Au2RhNb2 (Immm, no. 71) was studied in HSE, where its N(E) within ~0.4 eV of EF equals 0.560 states/eV per atom.
Within MACE-MPA-0+D3(BJ) (machine-learned potential), a neutral Cl vacancy in CsLiTeCl6 (P312) (27-atom cell, from the pure elements) is found to have an E_f of 2.02 eV.
Within r²SCAN, a S-for-N substitution (next to 1 Al, 3 Sc and 2 Y) in AlSc4YN6 (Cm, no. 8) (site fraction 1/12) is found to have a substitution energy E_sub of 1.50 eV.
Neutral Ga on the Sb site (site 3 of 6) in AlGa5Sb6 (Pm, no. 6) (24-atom simulation cell, with respect to the elemental phases) was studied in r2SCAN+SOC (remark: doubtful: it includes the strain energy of another functional's geometry), where its E_f equals 1.51 eV.
Within LDA, Co2TiSc(110) (P4/mmm, no. 123) (slab thickness = 8.4 Å) (remark: doubtful: it includes the strain energy of another functional's geometry) is found to have a surface energy γ of 1.96 J m⁻².
Al3ZnSc3Si2 (P-62m, no. 189) was studied in GGA-PBEsol, where its N(E) within ~0.4 eV of EF equals 0.486 states/eV per atom.
Within GGA-PBEsol, In6NiMgSr2 (P-3m1, no. 164) is found to have a volume per atom of 25.6 Å³ per atom.
Within GGA-PBEsol, ZnNaKO2(010) (C2/c, no. 15) (slab thickness = 9.6 Å) is found to have an ionization energy of 2.52 eV.
Within HSE, a (010) film of BaZnP (about 12 Å thick (on the ordered crystal's own axes), with Cu for the outermost Zn) is found to have a calculated direct band gap of 0.965 eV.
Al10Ni3CoTi2 (Amm2, no. 38) was studied in LDA (remark: doubtful: it includes the strain energy of another functional's geometry), where its formation enthalpy equals -0.58 eV per atom.
The neutral Rh vacancy in RhMg2Si (P6_3/mmc, no. 194) (supercell of 32 atoms) was studied in HSE, where its N(E) within ~0.4 eV of EF equals 0.180 states/eV per atom.
Within MS-B86bl, an Au-for-Al substitution in full-Heusler AlFeCo2 (site fraction 1/8) is found to have a N(E) within ~0.4 eV of EF of 0.357 states/eV per atom, an electron spin polarization in an energy window around EF of 3.46 %, a net spin magnetisation per cell of 42.98 μB and a max. atomic spin moment ms of 2.871 μB.
CdZnSiGeAs4 (I-4) was studied in HSEsol, where its calculated Eg equals 1.43 eV.
Within r²SCAN, Ca2AlGa3B4O14 (R3) is found to have a formation enthalpy of -2.70 eV per atom.
HfK2H2F4 (Amm2, no. 38) was studied in LDA (remark: doubtful), where its harmonic mean of the directional hole effective masses equals 3.140 m0.
Within HSE, CuHfSc2 (P4/mmm, no. 123) is found to have a calculated Eg of 0.00 eV.
The neutral Hf vacancy (site 5 of 6) in NbHf6C4N3 (Cm, no. 8) (supercell of 42 atoms) was studied in HSEsol (remark: doubtful: the cells may differ in a second way, such as a distortion that only some of them made, so their differences needn't come from the stated change), where its N(E) within ~0.4 eV of EF equals 0.149 states/eV per atom.
Within optB86b-vdW, VNbC (P3m1, no. 156) is found to have a N(E) within ~0.4 eV of EF of 0.634 states/eV per atom.
A (001) film of Pt2NiCu3 (about 11 Å thick (on the ordered crystal's own axes), with Ru for the outermost Cu) was studied in PBEsol+DMFT, where its highest long-lived on-site d-electron moment in the paramagnetic (PM) phase equals 0.837 μB, its largest instantaneous d-electron local moment equals 1.773 μB and its m*/m_band equals 1.577.
Within GGA-PBEsol, a (10-10) film of YNi2Ge (about 10 Å thick (on the ordered crystal's own axes), with Co for the outermost Ni) is found to have a N(E) within ~0.2 eV of EF of 0.903 states/eV per atom, an electron spin polarization in an energy window around EF of -26.16 % and a max. atomic spin moment ms of 1.001 μB.
Within HSE, a neutral Hf vacancy in Hf2Fe2Zn (P4/mbm) (30-atom cell, from the pure elements) (remark: doubtful: it includes the strain energy of another functional's geometry) is found to have an E_f of 0.85 eV.
The (100) surface of CdHgS2 (Pna21) (10.8 Å film) was studied in GGA-PBEsol, where its surface energy γ equals 0.29 J m⁻².
Within HSE, Pt substituting for In in In2Si2O7 (Fd-3m) (1 in 8) is found to have a cell length a of 9.414 Å, a mean dopant-site bond length (CN = 2) of 1.973 Å and a ΔV_atom/V_atom of 0.022 %.
Within r²SCAN, neutral Fe on the Ga site in GaNiCoFe (I-4m2, no. 119) (32-atom simulation cell, with respect to the elemental phases) (remark: doubtful: it includes the strain energy of another functional's geometry) is found to have an E_f of 0.81 eV.